Simulation summary

| Compound | Case | Method | Remark | Log10 of the desorption rate constant in s⁻¹ (200 °C) | Log10 of the desorption rate constant in s⁻¹ (300 °C) | Log10 of the desorption rate constant in s⁻¹ (400 °C) |
|---|---|---|---|---|---|---|
| SiCl3N(C(CH3)(NCH(CH3)2))(CH(CH3)2) adsorbed on Ni/Si-terminated NiSi(010) (axes b < a < c) | - | detailed balance with unit sticking on r2SCAN+rVV10//rev-vdW-DF2 | the same calculation in rev-vdW-DF2 missed its lab check on binding energies; a lower, chelated state may have been missed | 2.7 | 5.7 | 7.8 |
| NiI₂ adsorbed on the Al-terminated Ni₂Al₃(10-11) surface | - | detailed balance with unit sticking on r2SCAN+rVV10//rev-vdW-DF2 | the same calculation in rev-vdW-DF2 missed its lab check on binding energies | -40.6 | -30.5 | -23.5 |
| HCN adsorbed on the Al-terminated NiAl(100) surface | - | detailed balance with unit sticking on rev-vdW-DF2 | this method missed its lab check on binding energies | -8.5 | -4.0 | -0.9 |
| cyclo[CH2CH2CH2CH2CH2CH2CH2CH2] adsorbed on Ir(100) | - | detailed balance with unit sticking on r2SCAN+rVV10//rev-vdW-DF2 | the same calculation in rev-vdW-DF2 missed its lab check on binding energies | 4.6 | 6.6 | 8.0 |
| CH₃CH(CH₃)CH₃ on Al-terminated D0₂₃-ZrAl₃(110) | - | detailed balance with unit sticking on optB88-vdW//rev-vdW-DF2 | the same calculation in rev-vdW-DF2 missed its lab check on binding energies | 10.9 | 11.5 | 11.9 |
| Al(Me-amd)(C2H5)2 adsorbed on Al/Cu-terminated η2-CuAl(001) (axes b < c < a) | Me-amd: N,N'-dimethylacetamidinate | detailed balance with unit sticking on optB88-vdW//rev-vdW-DF2 | the same calculation in rev-vdW-DF2 missed its lab check on binding energies | 0.1 | 3.9 | 6.6 |
| CH₃OH on the mixed silicon/titanium-terminated Ti₅Si₃ (0001) surface | - | detailed balance with unit sticking on optB88-vdW//rev-vdW-DF2 | the same calculation in rev-vdW-DF2 missed its lab check on binding energies; the program warned about an electronic state | 5.2 | 7.0 | 8.3 |
| SiH3N(CH3)2 adsorbed on Sc/Si-terminated ScSi(010) (axes c < a < b) | - | detailed balance with unit sticking on r2SCAN+rVV10//rev-vdW-DF2 | the same calculation in rev-vdW-DF2 missed its lab check on binding energies; some starts fell apart, so it may be short-lived | -0.7 | 2.6 | 5.0 |
| RhCl(PF₃)₂/Rh(100) adsorption system | - | detailed balance with unit sticking on rev-vdW-DF2 | this method missed its lab check on binding energies; a bond is so stretched that an adsorbate may be little more than its pieces; some starts fell apart, so it may be short-lived | -24.0 | -16.8 | -11.8 |
| C(CH₃)(SiI₃)CHCHCHCH ring adsorbed on the silicon-terminated (210) face of HfSi (axes ordered b < c < a) | - | detailed balance with unit sticking on r2SCAN+rVV10//rev-vdW-DF2 | the same calculation in rev-vdW-DF2 missed its lab check on binding energies; an adsorbate has partly split; some starts fell apart, so it may be short-lived | -6.6 | -2.2 | 0.8 |
| CH3F adsorbed on Si-terminated ZrSi2(021) (axes c < a < b) | - | detailed balance with unit sticking on optB88-vdW//rev-vdW-DF2 | the same calculation in rev-vdW-DF2 missed its lab check on binding energies | 11.8 | 12.2 | 12.5 |
| CH4 adsorbed on Al/Ru-terminated RuAl(110) | - | detailed balance with unit sticking on r2SCAN+rVV10//rev-vdW-DF2 | the same calculation in rev-vdW-DF2 missed its lab check on binding energies; the slab's lower magnetic state isn't used | 10.7 | 11.0 | 11.2 |